## an O vacancy near the interface of Al2O3 on In0.5Ga0.5As(110), 0.3 Å into the amorphous Al2O3 from interface 1, the upper (110) face of In0.5Ga0.5As against Al2O3
HSE06 hybrid DFT results
remark: one site in one model; one charge is only metastable; includes a wider rearrangement of the stack; the carrier is trapped on other atoms nearby; this method missed its lab check
thermodynamic charge transition level ε(+1/0) referenced to the In0.5Ga0.5As valence band maximum: -0.07 eV